DFT results

Formula & Space group & System & Method & Remark & Result \\
\hline
La2Pt4Al3Si (lanthanum platinum aluminum silicide) & P-4m2, no. 115 & neutral La monovacancy (VLa), relative to the pure elements, supercell of 30 atoms & PET-OMAD-S (machine-learned potential) & - & E_form 3.81 eV \\
zinc diarsenide (ZnAs2) & P43212, no. 96 & (001) slab, slab thickness = 19.3 Å & HSE06 & - & electron affinity χ 3.30 eV \\
Ge2K2O6Zn & C2221, no. 20 & Hg replacing Zn (HgZn), 1 of 4 replaced & r²SCANh & - & calculated largest energy gap near the Fermi level 3.878 eV; calculated occupied-unoccupied gap 3.878 eV \\
intermetallic InGaBi2 & - & (110) thin film, slab thickness of about 13 Å, indexed in the ordered cell, Bi atoms nearest the surface replaced with Sb & PBEsol & - & electron work function 4.17 eV \\
Ag3PSe4 & Pmn21, no. 31 & Cr replacing Ag (CrAg) (site 2 of 2), 1 of 12 replaced & HSE06 & doubtful: it includes the strain energy of another functional's geometry & substitutional energy -0.18 eV \\
intermetallic La3Pt7Ag2 & C2/m, no. 12 & neutral Pt-on-Ag antisite defect (PtAg), 36 atoms/cell & HSE06 & - & average DOS within approximately ±0.4 eV of the Fermi level 0.438 states/eV per atom \\
Cr6GaGe (chromium gallium germanide) & Pm-3, no. 200 & Sn replacing Ga (SnGa), 1 of 4 replaced & HSE06 & doubtful: it includes the strain energy of another functional's geometry & substitutional energy 1.44 eV \\
(100) intermetallic Au6AgIn2 surface & P42/mnm, no. 136 & slab thickness = 17.8 Å & vdW-DF-cx & - & electron work function 4.37 eV \\